DFT results

compound; symmetry; case; method; remark; result
cubic CaVO3; -; -; WC; doubtful: the k-mesh, or the interpolation on it, may be too coarse; "spin polarisation near the Fermi level 10.75 %; maximum spin magnetic moment on a single atom 0.233 μB"
tetragonal SrRhAg2F8; I-4m2, No. 119; at 8 GPa; DFT-r2SCAN; -; "spin polarisation near the Fermi level 85.77 %; maximum spin magnetic moment on a single atom 1.024 μB"
tetragonal SrCaCoMoO6; P42/m, No. 84; -; DFT-PBEsol; doubtful: two programs disagree under PBEsol; spin polarisation near the Fermi level -66.49 %
cubic RuPtAgAl; F-43m, No. 216; -; HSEsol; -; "spin polarisation near the Fermi level -48.28 %; maximum spin magnetic moment on a single atom 1.667 μB"
Hf3VSe8; R-3m; -; rev-vdW-DF2; -; spin polarisation near the Fermi level 64.62 %
tetragonal Ru6CoNi3; P4mm, No. 99; -; DFT-PBEsol; -; spin polarisation near the Fermi level -7.14 %
cubic NaMoF6; Fm-3m, No. 225; -; BLYP; -; "spin polarisation near the Fermi level 100 %; maximum spin magnetic moment on a single atom 0.774 μB"
tetragonal K3NiO2; P42/mnm, No. 136; -3% equibiaxial strain in (110); MGGAC; -; "spin polarisation near the Fermi level -99.96 %; maximum spin magnetic moment on a single atom 0.879 μB"
hexagonal Y2Co6Al3B; P-6m2, No. 187; -2% axial strain in the [0001] direction; DFT-HSE06; doubtful; "spin polarisation near the Fermi level 49.63 %; strain energy per atom 3.006 meV atom⁻¹; uniaxial stress σ (positive in tension) -2.889 GPa"
trigonal V2Pt2Se5Te3; P3m1, No. 156; at the lattice parameters of Ta2Pt2Se5Te3; DFT (LDA); -; "spin polarisation near the Fermi level 54.30 %; maximum spin magnetic moment on a single atom 1.373 μB"
hexagonal Cu6CoNi; P-6m2, No. 187; -; LDA (VWN); doubtful; spin polarisation near the Fermi level -30.06 %
hexagonal CePt2Zn3; P6/mmm, No. 191; -; DFT-PBEsol; -; "spin polarisation near the Fermi level 50.17 %; maximum spin magnetic moment on a single atom 0.466 μB"
CrO3; Pm-3m; -; DFT-PBEsol; not the ground state; spin polarisation near the Fermi level 48.03 %
tetragonal MgVF6; P4/mmm, No. 123; 33% unlike-species pairs, P4/mmm ordering; DFT-r2SCAN; doubtful; spin polarisation near the Fermi level 61.57 %
orthorhombic Co2BC3; Fmmm, No. 69; -; SCAN+rVV10; doubtful; "spin polarisation near the Fermi level -29.02 %; maximum spin magnetic moment on a single atom 1.284 μB"
CeIr3B; Pm-3m; -0.8% biaxial strain in the (001) plane; DFT-PBEsol; -; "spin polarisation near the Fermi level 35.45 %; maximum spin magnetic moment on a single atom 0.153 μB; strain energy per atom 2.582 meV atom⁻¹; half-trace of the in-plane stress tensor (compression negative) -3.418 GPa"